compound  space group  case  theory  result
Sc₂Ir₃Sn₂  R3m, No. 160  neutral scandium-on-tin antisite (7-fold site), 28-site supercell  HSE12s  density of electronic states g(E) within roughly 0.4 eV on either side of the Fermi level 0.327 states/eV per atom
Ti₈FeCo₃In₄  P1, No. 1  -  HSE03  density of electronic states g(E) within roughly 0.4 eV on either side of the Fermi level 0.635 states/eV per atom
Mg2NbRh4In  P4/mmm  Ge substituting for In, 1 in 4  WC  density of electronic states g(E) within roughly 0.4 eV on either side of the Fermi level 0.411 states/eV per atom
NiPdSi₂  P4mm, No. 99  -  TM  density of electronic states g(E) within roughly 0.4 eV on either side of the Fermi level 0.294 states/eV per atom; mixing energy relative to NiSi and PdSi in the Pmmn structure 44.33 meV/atom
MgTaRuCo  F-43m  neutral Ta vacancy, 32-atom cell  DFT (PBEsol)  density of electronic states g(E) within roughly 0.4 eV on either side of the Fermi level 0.608 states/eV per atom
MgYScPd₃  I4/mmm, No. 139  -  r2SCAN meta-GGA  density of electronic states g(E) within roughly 0.4 eV on either side of the Fermi level 0.479 states/eV per atom; Hill-averaged shear modulus G_H 32.87 GPa; Hill-averaged Young's modulus 89.16 GPa; mixing energy relative to MgSc₂Pd₃ and MgY₂Pd₃ in the P4/mmm structure 19.13 meV/atom; ν_VRH 0.356; longitudinal wave speed c_L in a polycrystal 4.534 km s⁻¹
TiNbMo6  Amm2  -  rVV10  density of electronic states g(E) within roughly 0.4 eV on either side of the Fermi level 0.645 states/eV per atom
La₂TiIr₄P₃  P4̄m2, No. 115  neutral titanium-on-iridium antisite (site 3 of 3), 30-site supercell  SG4  density of electronic states g(E) within roughly 0.4 eV on either side of the Fermi level 0.662 states/eV per atom